Simulation summary

ZrO₂ with the tetragonal P42/nmc structure, on a (101) polar-phase template at +3% epitaxial strain, each phase in its own minimum-energy orientation by r2SCAN+rVV10 (remark: the tetragonal cell is distorted, and is tetragonal only on average) => effective number of nearest neighbors of Zr 6.4, average bond length lav of Zr 2.143 angstrom, effective number of nearest neighbors of O 3.2, average bond length lav of O 2.147 angstrom
perovskite-type BaZrO₃, coherently strained (001) film, biaxial ε∥ = 0%, I4/mcm symmetry by r2SCAN+rVV10 (remark: not checked against measurements; its symmetry isn't settled) => effective number of neighbours coordinating zirconium 6, largest zirconium shift from the ideal position 0.00 angstrom, largest oxygen shift from the ideal position 0.09 angstrom
perovskite-type SrZrO₃, epitaxial (001) film, in-plane biaxial strain of +2%, orthorhombic Pnma by r2SCAN+rVV10 (remark: not checked against measurements) => effective number of neighbours coordinating zirconium 6, largest zirconium shift from the ideal position 0.00 angstrom, largest oxygen shift from the ideal position 0.48 angstrom
N-doped monoclinic ZrO₂ (P21/c) with N on 3.12% of anion sites and charge-compensating vacancies on 1.56% of O sites, lattice-matched to the (111) plane of the polar phase at -2% biaxial strain, in its own lowest-energy orientation, Zr₃₂O₆₁N₂ supercell by r2SCAN+rVV10 (remark: the monoclinic phase is strongly distorted) => effective number of nearest neighbors of Zr 6.3, average bond length lav of Zr 2.128 angstrom, effective number of nearest neighbors of N 3.6, average bond length lav of N 2.133 angstrom, effective number of nearest neighbors of O 3.3, average bond length lav of O 2.130 angstrom
tetragonal P42/nmc phase of HfO₂ with 50% Zr on cation sites, the dopants filling neighbouring cation planes one after another, planes normal to the polar phase's c axis, supercell of Hf₁₆Zr₁₆O₆₄, σij = 0 for all components by r2SCAN+rVV10 => effective number of nearest neighbors of Zr 6.7, average bond length lav of Zr 2.155 angstrom, effective number of nearest neighbors of Hf 6.6, average bond length lav of Hf 2.140 angstrom, effective number of nearest neighbors of O 3.3, average bond length lav of O 2.148 angstrom
O-deficient orthorhombic Pca2_1 ZrO₂ with uncompensated vacancies on 1.56% of the O sites, film orientation: (111), biaxial strain: +2%, cell: Zr₃₂O₆₃ by r2SCAN+rVV10 => effective number of nearest neighbors of Zr 6.5, average bond length lav of Zr 2.153 angstrom, effective number of nearest neighbors of O 3.4, average bond length lav of O 2.153 angstrom
Zr-substituted rutile TiO₂ (1 Zr_Ti per 8-f.u. cell), coherently strained (001) film, biaxial ε∥ = 0%, C2/m symmetry by r2SCAN+rVV10 (remark: not checked against measurements) => effective number of neighbours coordinating zirconium 6, largest zirconium shift from the ideal position 0.00 angstrom, largest oxygen shift from the ideal position 0.13 angstrom
Ruddlesden-Popper form of Sr₃Zr₂O₇, (001) film at 0% biaxial strain, space group Cmc21 by r2SCAN+rVV10 (remark: not checked against measurements) => effective number of neighbours coordinating zirconium 6, largest zirconium shift from the ideal position 0.07 angstrom, largest oxygen shift from the ideal position 0.46 angstrom